Computed values

crystal, space group, case, functional, remark, result
Zn7Al, Fm-3m, "neutral Al-on-Zn antisite (next to 2 Al and 10 Zn), 32-atom cell", r2SCAN meta-GGA, -, "avg. 1NN radial relaxation around the defect (+ outward, − inward) 0.008 Å; maximum atomic displacement in the host lattice 0.023 Å"
SrCd2(110) slab, "Imma, #74", thickness t = 4.3 Å, r2SCAN meta-GGA, -, surface energy γ 0.71 J/m2
Pd4Cu3Al2(10-11) slab, "P-3m1, #164", thickness t = 9.9 Å, r2SCAN meta-GGA, -, theoretical band gap Eg 0.00 eV
Cd4ZnSe5, "I-4, #82", -, PET-OMat-S (machine-learned potential), -, K0 46 GPa
Nb3TaC3, Cmcm, -, PBEsol+DMFT, -, largest persistent d-electron local moment in the paramagnet 0.095 μB; highest instantaneous on-site magnetic moment of the d electrons 1.673 μB; QP mass enhancement 1.042
Cs2PdHgCl6(100) slab, "I4/mmm, #139", thickness t = 7.4 Å, HSE06 hybrid DFT, -, theoretical band gap Eg 3.32 eV
Y4Ru3In, "P4/mmm, #123", "Ge on the In site, 1 in every 4 substituted", r2SCAN meta-GGA, -, lattice parameter a 4.871 Å; lattice parameter c 7.077 Å; mean distance between the dopant and its 14 nearest neighbours 3.231 Å; per-atom volume change ΔV/V0 -1.059 %
IrPTe(001) slab, "Pbca, #61", thickness t = 6.1 Å, HSE06+BSE, -, lowest direct exciton binding energy 0.383 eV
Ba3CaMg, Cmcm, -, r2SCAN+SOC, -, formation energy from the elements 0.04 eV atom⁻¹
Sc4Ir2PdZn, R-3m, "Ag substituting for Zn, 1 in 4", r2SCAN meta-GGA, doubtful, substitution energy 0.33 eV
Cd2Zn5S5Te2, R3m, "Cl substituting for S (site 1 of 5), 1 in 15", HSE06 hybrid DFT, doubtful, total magnetization of the cell 0.000 μB; max. atomic spin moment ms 0.000 μB
In5P3Sb2, "C2, #5", "neutral vacant Sb site, 30-atom supercell, elemental reference states", r2SCAN+SOC, doubtful: it includes the strain energy of another functional's geometry, ΔEf 2.75 eV
Si2S3Se, "Cm, #8", "Cl on the S site (site 2 of 3), 1 in every 24 substituted", DFT-LDA, -, total magnetization of the cell 1 μB; max. atomic spin moment ms 0.238 μB
Ca2Zn3Ge(010) slab, "Pmc2_1, #26", thickness t = 7.7 Å, r2SCAN meta-GGA, -, surface energy γ 1.02 J/m2
W3SnS7Se, "P3m1, #156", "neutral F in an interstitial position, 36-atom supercell, elemental reference states", rev-vdW-DF2, doubtful: it includes the strain energy of another functional's geometry, ΔEf 1.03 eV
TaNi6Zn, "P4/mmm, #123", "neutral vacant Ta site, 32-atom host supercell", r2SCAN meta-GGA, -, DOS within ~0.4 eV of EF 0.677 states/eV per atom; spin polarisation of the electronic states near the Fermi level -57.54 %; total magnetization of the cell 6.369 μB; max. atomic spin moment ms 0.483 μB
LaCrSe3, "Pnma, #62", -, PBEsol+DMFT, -, theoretical band gap Eg 0.40 eV
Hf2CSi(11-20) slab, "P6_3/mmc, #194", thickness t = 4.9 Å, PET-OMat-S (machine-learned potential), -, surface energy γ 2.06 J/m2
Ta3MoGa2C2, "P3m1, #156", "Ge on the Ga site (next to 6 Ga and 6 Ta), 1 in every 8 substituted", HSEsol, -, DOS within ~0.4 eV of EF 0.324 states/eV per atom
Ba2Au, "I4/mmm, #139", "neutral vacant Ba site, 27-atom cell, Ba-rich growth conditions", HSE06 hybrid DFT, doubtful: it includes the strain energy of another functional's geometry, ΔEf 0.98 eV
HfTa2Rh3Zn6, "Cmm2, #35", -, r2SCAN meta-GGA, -, average distance from Hf to its 14 nearest neighbors 2.936 Å
CrPt6Sb, "P4/mmm, #123", "neutral vacant Cr site, 32-atom host supercell", r2SCAN meta-GGA, -, "avg. 1NN radial relaxation around the defect (+ outward, − inward) -0.044 Å; maximum atomic displacement in the host lattice 0.095 Å"
ilmenite LN, -, "K on the Nb site, 1 in every 8 substituted", GGA-PBEsol, -, total magnetization of the cell 1.999 μB; max. atomic spin moment ms 0.323 μB
PbBiO2Cl, "P2_1/m, #11", "Ge on the Bi site, 1 in every 8 substituted", mBEEF, -, total magnetization of the cell 0.999 μB; max. atomic spin moment ms 0.357 μB